Calculated properties

Compound & Space group & System & Functional & Result \\
\hline
gamma-iron orthosilicate & Fd-3m, No. 227 & - & r²SCAN+U & net moment 0.0 μB/atom \\
Ti2Co2In & P4/mbm & (100) surface & DFT-r2SCAN & surface energy 1.8 J/m2 \\
Li4NbO5 & P-1 & - & DFT-HSE06 & calculated least direct gap 2.22 eV \\
Cu2HfO4 & P-1, No. 2 & - & DFT-r2SCAN & net moment 0.0 μB/atom \\
Co4NbSn2Zr & P4/mmm, No. 123 & double counting: fixed, bands: r2scan, kelvin: 600 & r²SCAN+DMFT at 600 K with a fixed double counting & magnetic ions' share of the states at the poorer edge of the gap by DMFT, taken as 0 if there is no gap or a wide band sets it 0.00 % \\
MnO6SnZn2 & P-31c, No. 163 & - & r²SCAN+U+rVV10 & calculated least direct gap 2.03 eV \\
CMnMo & P2_1/c, No. 14 & element: C, hole: whole & r²SCAN, with a whole hole & cross-section at the first peak of the C K edge with a whole hole 2.740 Mb \\
AgS2Tl(112) surface & I-4m2, No. 119 & - & DFT-r2SCAN & surface energy 0.1 J/m2 \\
CuFeO5Rh2 & P6_3/mmc, No. 194 & - & r²SCAN+U & volume 11 Å³/atom \\
O5Rh2Zn & Cmcm, No. 63 & - & DFT-r2SCAN & largest atomic moment 0.45 μB; magnetisation 0.00 T; lead of parallel spins over the best other order -2 meV per magnetic atom \\
AgPdRbSe2 & P2_1/m, No. 11 & - & DFT-HSE06 & calculated least direct gap 1.60 eV \\
Cr2O12Si5 & C2/m, No. 12 & - & r²SCAN+U & volume 14 Å³/atom \\
Na2Si4Sr & I-42m, No. 121 & - & DFT-HSE06 & calculated least direct gap 1.61 eV; calculated band gap with spin-orbit coupling 1.61 eV \\
Ba5S4Te & R-3m, No. 166 & compare: mixture & DFT-PBEsol & volume in PBEsol 33.54 Å³ per atom; formation energy in PBEsol -2.060 eV per atom \\
La3O4 & R-3m, No. 166 & - & DFT-r2SCAN & energy of formation -3.4 eV/atom \\
CuAuTa2Se5 & Pm & - & r²SCAN+rVV10 & energy of formation -0.6 eV/atom \\
BaInLiP2 & P2_1/c, No. 14 & - & HSEsol & net moment 0.0 μB/atom \\
Fe3Ni3Sb4 & P-1, No. 2 & - & r²SCAN+rVV10 & net moment 0.0 μB/atom \\
BaTe2O7 & C2/c & - & DD-RSH-CAM with spin-orbit coupling & calculated band gap 3.6 eV \\
FeIrNa2O6 & P2_1/c, No. 14 & - & r²SCAN+U & density 5.92 g/cm³; energy above competing phases 38 meV/atom; states at Fermi level 0.21 per eV per atom \\
O5WZn3 & P1, No. 1 & - & DFT-r2SCAN & net moment 0.0 μB/atom \\
Al2B5 & P6_3/mmc, No. 194 & - & DFT-r2SCAN & calculated band gap 0.0 eV \\
Cu3Ga3In2P2S6 & I-42m, No. 121 & - & r²SCAN+rVV10 & shear modulus 36 GPa; Young's modulus 93 GPa \\
AgNi2Y6 & Immm, No. 71 & - & DFT-r2SCAN & bulk modulus 59 GPa \\